Calculations on CaV2Si2O8 (space group No. 165) with PBE+U yield a lattice constant a of 5.297 Å and a c-axis length of 15.36 Å.
Calculations on GeSiS2Se2 (space group No. 5) (uniaxial [001] strain of +1%) with DFT-LDA yield a lattice constant a of 7.847 Å, a cell length b of 9.065 Å, a c-axis length of 5.486 Å, a density ρ of 3.824 g/cm^3, a mean nearest-neighbor separation of 2.197 Å and a shortest Ge–X distance (X in the first shell) of 2.241 Å.